First-principles data

Calculations on a loss peak (mostly the antisymmetric deformation of CH3 bonded to Si) in the infrared difference spectrum (after less before, reacting groups only, field normal to the surface, 20 cm-1 line width) of the step O-SiMe3* + AlMe3 → O-AlMe2* + SiMe4 (earlier: SiMe3(NMe2) binds at O-H and loses NMe2 as HNMe2) on α-cristobalite SiO2(101) with 4.9 single silanols per nm² (1.6 nm² cell) with r2SCAN+rVV10 (remark: such values missed their lab check in r2SCAN+rVV10; the product may have lower forms) yield a vibrational frequency in the harmonic approximation of 1464 1/cm.
Calculations on the Mg-Ge pair (Mg(Ga)–Ge(Ga)) in wurtzite GaN (P6₃mc) (charge 0, C1 symmetry, local vibrational mode: the 3rd highest of 4, in a phonon gap) with PBEsol at r2SCAN's lattice (remark: its lab check passed, but had no case like this) yield a vibrational frequency in the harmonic approximation of 358 1/cm.
With r2SCAN+rVV10, we obtain for the band of the bend of OH bonded to Si (mixed with the Si-O stretch of OH bonded to Si; motion of the slab's own bonds; one mode per cell) at the reacting site before the step O-H* + SiMe3(NMe2) → O-SiMe3* + HNMe2 on Si₀.₅Ge₀.₅(100), dimers OH-terminated on Si and H-terminated on Ge, alternating sides along the row (1.2 nm² supercell) (remark: one random arrangement of the alloy) a vibrational frequency in the harmonic approximation of 886 1/cm.
Calculations on the P-Be pair (P(In)–Be(In)) in zinc-blende InP (charge -1, Cs symmetry, local vibrational mode: the 2nd highest of 13 found about its light atoms) with PBEsol at r2SCAN's lattice (remark: further local modes may be missing; the cell may be too small) yield a harmonic frequency calculated in the 64-atom host supercell with one k-point of 473 1/cm.
With PBEsol, we obtain for the band of the rock of CH2 bonded to C and Zn (mixed with the rock of CH3 bonded to C; one mode per cell) at the reacting site after the step ZnEt2 → ZnEt* + Et* on clean Ir(111) (1.0 nm² supercell) (remark: such values missed their lab check in r2SCAN+rVV10; the product may have lower forms) a vibrational frequency in the harmonic approximation of 596 1/cm.
Calculations on the band of the N-H stretch of hydrogen-bonded NH bonded to two Si (one mode per cell) at the reacting site after the step Ru(chd)(CO)3 → Ru(chd)(CO)2* + CO (chd = 1,3-cyclohexadiene) on (0001) surface of β-Si₃N₄ bearing 6.0 NH₂ and 6.0 NH per square nanometer (1.5 nm² supercell) with PBEsol (remark: such values missed their lab check in r2SCAN+rVV10; the product may have lower forms) yield a vibrational frequency in the harmonic approximation of 3343 1/cm.
With RPBE at r2SCAN's lattice, we obtain for the Ti-Si pair (Ti(Si)–Si(C)) in 4H-SiC (4H polytype, charge +3, Cs symmetry, local vibrational mode: the 3rd highest of 6, mostly of atoms other than the defect's Si, in a phonon gap) (remark: its lab check passed, but had no case like this; the ground state's spin is unsure) a vibrational frequency in the harmonic approximation of 677 1/cm.
Calculations on the band of the skeletal bend at C bonded to two C and O (mixed with the skeletal bend at Ir bonded to four O and Si; the 4th highest in wavenumber of 4 such; 2 modes per cell) at the reacting site after the step Si-H* + Ir(acac)3 → Si-Ir(acac)2* + Hacac on Si(100)-(2×1), with one H on each dimer atom (1.2 nm² cell) with PBEsol (remark: the product may have lower forms) yield an ω_harm (intensity-weighted mean) of 423 1/cm.
With PBEsol, we obtain for the band of the Mo-O stretch of O bonded to Ga and Mo (mixed with the Ga-O stretch of O bonded to Ga and Mo; one mode per cell) at the reacting site after the step O-H* + MoO2Cl2 → O-MoO2Cl* + HCl on amorphous InGaZnO4 with 6.9 OH per nm² (1.2 nm² cell) (remark: such values missed their lab check in r2SCAN+rVV10; one small patch, and a learned potential made the glass; the product may have lower forms) a vibrational frequency in the harmonic approximation of 819 1/cm.
With r2SCAN+rVV10, we obtain for the band of the C-C stretch of CH bonded to two C and Mo (mixed with the bend of CH bonded to two C and Mo; the highest in wavenumber of 3 such; one mode per cell) at the reacting site after the step C5H5* → C5H4* + H* (earlier: Cp is adsorbed alone) on clean Mo(110) (1.1 nm² supercell) (remark: such values missed their lab check in r2SCAN+rVV10; the product may have lower forms) a vibrational frequency in the harmonic approximation of 1362 1/cm and a harmonic frequency ω of the deuterated analog (D for H) of 1293 1/cm.
Calculations on the band of the antisymmetric La-O stretch of O bonded to Hf and three La (one mode per cell) at the reacting site after the step HfCl4 → HfCl3* + Cl* on bare hexagonal La2O3(0001) (1.2 nm² cell) with r2SCAN+rVV10 (remark: such values missed their lab check in r2SCAN+rVV10; other bonds also changed, which the equation doesn't show; the product may have lower forms; less sure, as it couples to atoms that were held) yield a vibrational frequency in the harmonic approximation of 403 1/cm.
Calculations on the band of the bend of OH bonded to two Hf (the highest in wavenumber of 4 such; one mode per cell) at the reacting site before the step O-H* + HfCl4 → O-HfCl3* + HCl on amorphous HfO2 with 6.7 OH per nm² (1.2 nm² cell) with rev-vdW-DF2 (remark: such values missed their lab check in r2SCAN+rVV10; one small patch, and a learned potential made the glass) yield a vibrational frequency in the harmonic approximation of 941 1/cm.
Calculations on interstitial Al in wurtzite AlN (P63mc) (charge +3, Cs symmetry, local vibrational mode: the highest of 2, mostly of atoms other than the defect's Al) with HSE06 at r2SCAN's lattice (remark: may lie within the host's longitudinal optical band) yield a vibrational frequency in the harmonic approximation of 923 1/cm.
Calculations on the band of the antisymmetric C-H stretch of CH3 bonded to Al and Rh (2 modes per cell) at the reacting site after the step AlMe3 → AlMe2* + Me* on clean Rh(111) (1.0 nm² supercell) with rev-vdW-DF2 (remark: such values missed their lab check in r2SCAN+rVV10; the product may have lower forms) yield an ω_harm (intensity-weighted mean) of 2923 1/cm.
Calculations on the band of the Ge-S stretch of SH bonded to Ge (4 modes per cell) on SH/H-terminated Ge(100)-(2×1) (one of each per dimer, all SH on the same side of the dimer row) (1.3 nm² supercell) with PBEsol yield an ω_harm (intensity-weighted mean) of 375 1/cm.
Calculations on C on O's site next to N on O's site in beta-Ga2O3 (C2/m) (charge +1, at a 3-fold site of O, C1 symmetry, local vibrational mode: the 2nd highest of 2) with r2SCAN (remark: its lab check passed, but had no case like this; may lie within the host's longitudinal optical band) yield a vibrational frequency in the harmonic approximation of 828 1/cm and a harmonic vibrational frequency with the defect's ¹⁴N replaced by ¹⁵N of 822 1/cm.